Simulation summary

cubic Nb (Im-3m), interstitial Ir diffusion
functional: r2SCAN
remark: this method missed its lab check
E_saddle,max − E_sub: 3.71 eV